DFT results

At the HISS+SOC level, Ti2Pt2Pd (P4/mbm) shows a N(E) within ~0.2 eV of E$_{F}$ of 0.167 states/eV per atom. According to vdW-DF3-opt2, the (100) surface plane of Zn$_{2}$CaSi$_{2}$ (I4/mmm, #139) (film thickness 4.2 Å) (remark: doubtful) has a N(E) within ~0.2 eV of E$_{F}$ of 0.421 states/eV per atom. At the r²SCAN level, L12 Ni3Fe (Pm-3m) shows a N(E) within ~0.2 eV of E$_{F}$ of 0.589 states/eV per atom, a Fermi-surface average of v$_{F}$ of 3.892 10⁵ m/s, a spin polarization around the Fermi energy of -55.35 % and a largest on-site spin moment of 3.212 Bohr magnetons. Measurements on Ni3Fe (Pm-3m) find an ordered moment of 2.97 μB (Cu3Au type (L1_2), for Fe, 298 K, neutron diffraction and magnetization). According to HSE12s, a (001) thin film of Ga$_{2}$V$_{2}$Nb (~10 Å slab cut parallel to {110} of the tetragonal parent structure, with W occupying the outermost V sites) (remark: doubtful: the cells may be in different spin or electronic states, so their differences needn't come from the stated change) has a N(E) within ~0.2 eV of E$_{F}$ of 0.725 states/eV per atom. According to r²SCAN, the (110) surface plane of Pt$_{2}$Co$_{3}$Fe$_{5}$ (P4/mmm, #123) (film thickness 7.7 Å) has a N(E) within ~0.2 eV of E$_{F}$ of 0.537 states/eV per atom and a largest on-site spin moment of 3.428 Bohr magnetons. At the r²SCAN level, the (10-10) surface plane of Ga$_{2}$ZnRuSc$_{4}$ (R-3m, #166) (film thickness 5.3 Å) shows a N(E) within ~0.2 eV of E$_{F}$ of 0.646 states/eV per atom. According to r2SCAN+D3(BJ)-ATM, the (11-20) surface of NbMoRuC (P-6m2) (7.5 Å film) has a N(E) within ~0.2 eV of E$_{F}$ of 0.669 states/eV per atom. According to HSE, the (11-20) surface plane of ZrHfO (P3m1, #156) (film thickness 8.1 Å) has a N(E) within ~0.2 eV of E$_{F}$ of 0.352 states/eV per atom. At the HSE level, a (0001) thin film of In$_{3}$Rh$_{2}$ (thickness of about 11 Å, with substitution of the outermost In by Al) shows a N(E) within ~0.2 eV of E$_{F}$ of 0.421 states/eV per atom. According to GGA-PBEsol, the (100) surface plane of ZnAu$_{2}$Ca$_{2}$ (P4/mbm, #127) (film thickness 7.3 Å) (remark: doubtful) has a N(E) within ~0.2 eV of E$_{F}$ of 0.645 states/eV per atom. According to HSE12, the (010) surface plane of Pt$_{2}$GeBi (Pbcm, #57) (film thickness 10.9 Å) has a N(E) within ~0.2 eV of E$_{F}$ of 0.391 states/eV per atom. According to r2SCAN+SOC, the (10-10) surface of Ta2C (P-31m) (12.4 Å film) has a N(E) within ~0.2 eV of E$_{F}$ of 0.469 states/eV per atom. At the GGA-PBEsol level, a (0001) thin film of Sc$_{3}$YMg$_{3}$ (thickness t ≈ 13 Å (ordered-cell indices), Cd substitution at the outermost Mg sites) shows a N(E) within ~0.2 eV of E$_{F}$ of 1.649 states/eV per atom. According to GGA-PBEsol, the (001) surface plane of δ-elemental chromium (film thickness 10.7 Å) has a N(E) within ~0.2 eV of E$_{F}$ of 1.135 states/eV per atom. According to LDA, a sheet of Hf3VS4Se4 (Pm) (1 layer) has a N(E) within ~0.2 eV of E$_{F}$ of 0.465 states/eV per atom, a spin polarization around the Fermi energy of 89.49 % and a largest on-site spin moment of 1.028 Bohr magnetons. At the r²SCAN level, Zr2NbIn (P4/mmm) shows a N(E) within ~0.2 eV of E$_{F}$ of 0.960 states/eV per atom and a Fermi-surface average of v$_{F}$ of 3.600 10⁵ m/s.